Computed values

Crystal	Space group	Method	Wavelength of the reflectance dip [nm]	R at the reflectance dip [%]
Ba2Ag3In6	P-62m	DFT-r2SCAN	610	56
La2NiRh3	R-3m	DFT-r2SCAN	460	52
Hf3ZrPt2	P4mm	DFT-r2SCAN	480	51
PtSe	R-3m	r2SCAN+rVV10	650	48
Sc2Zn16Ga	R3m	DFT-r2SCAN	650	59
FeCo2Ni	I-4m2	DFT-r2SCAN	500	57
TbPdSb2	P4/nmm	DFT-r2SCAN	520	39
Ti8C5	R-3m	DFT-r2SCAN	600	41
Sc7Au3N2	Cmmm	DFT-r2SCAN	400	32
BaCo2In9	P6/mmm	DFT-r2SCAN	550	59
Y3C5	P4/mmm	DFT-r2SCAN	420	16
Hf3Ag5	P4/mmm	DFT-r2SCAN	650	63
Y8Sb3Te4S	R-3m	r2SCAN+rVV10	720	24
Ca2LaNi	Amm2	DFT-r2SCAN	390	44
BaScSb	I4/mmm	r2SCAN+rVV10	740	28
Ni3TiTe4	P-43m	DFT-r2SCAN	540	30